With mBEEF, we obtain for Lu2CN2O2 (P63/mmc, #194) a hole mass (harmonic mean over directions) of 2.657 m_e.
With PBEsol, we obtain for LiMgAuSe2 (Pccm) a hole mass (harmonic mean over directions) of 0.561 m_e, a shear modulus (Hill average) of 11.59 GPa, a Young's modulus (Hill average) of 30.78 GPa, a Poisson's ratio (Hill average) of 0.328 and a longitudinal speed of sound in a polycrystal of 2.764 km/s.
With r2SCAN, we obtain for Mg3Pb3Se5Te (P3m1, #156) a hole mass (harmonic mean over directions) of 0.977 m_e.
With SCAN, we obtain for the scandium gallium nitride ScGaN2 (R-3m, #166) (constrained to the ScInN2 lattice) a hole mass (harmonic mean over directions) of 0.599 m_e.